Computed values

When Sr2Ca2InBi [Pmm2] is calculated with SCAN (remark: doubtful: it includes the strain energy of another functional's geometry), the excess enthalpy over a mechanical mixture of P4mm Ca4InBi and P4mm Sr4InBi is -0.001 meV/atom.